formula; space group; method; result; experiment
PbSc2S4; Pnma; r²SCAN; "density 4.65 g/cm³; energy above competing phases -5 meV/atom; cohesive energy 5.01 eV/atom"; PbSc2S4 (orthorhombic): density = 4.711 g/cm³ (X-ray density)
PtI3Br; Cc; r2SCAN+rVV10; net magnetic moment 0.00 μB per atom; -
Cs2KAgO2; Pnnm; r2SCAN+rVV10; "density 4.89 g/cm³; energy above competing phases 48 meV/atom; cohesive energy 2.94 eV/atom"; -
BiO2; C2/c; r²SCAN; "density 9.34 g/cm³; energy above competing phases -1 meV/atom; cohesive energy 3.75 eV/atom"; -